DFT results

Task: estimate the r2SCAN meta-GGA result for Mn on an Al site at the Σ9 (221)[1-10] symmetric tilt grain boundary of CsCl-structured RuAl (one impurity atom per 0.80 nm²) (remark: not checked against measurements).
Answer: lowest segregation energy, referenced to a substitutional site in bulk RuAl (negative values favour segregation) -0.03 eV

Task: estimate the r2SCAN meta-GGA result for Mg replacing Ru at the coincidence heterointerface of RuAl(110) and the Ti-terminated (111) face of TiN (substitution at the most open Ru site, coverage one solute per 1.64 nm², 13 and 21 surface cells matched, relative rotation 11.3°, TiN strained 1.7% and -1.2%) (remark: not checked against measurements; an idealized interface, with no sites tried inside the TiN).
Answer: impurity segregation energy with respect to a substitutional lattice site in bulk RuAl (negative if bound) 0.51 eV